Calculated properties

Calculations on dehydrated dioptase (CuSiO3) with r²SCAN yield a shear modulus of 35 GPa and a Young's modulus of 93 GPa.